Q: What does HSE06 give for the Ga$_\text{Pt}$ defect (next to 8 Al and 2 Cu) in RuPt$_2$CuAl$_8$ [#89] (1-in-8 replacement) (remark: doubtful: the cells may differ in a second way, such as a distortion that only some of them made, so their differences needn't come from the stated change)?
A: The density of states within about 0.4 eV of the Fermi level is 0.347 states/eV per atom.

Q: What does HSEsol give for the (001) face of UTcC$_2$ [#62] (5.5 Å thick layer)?
A: The work function is 5.01 eV.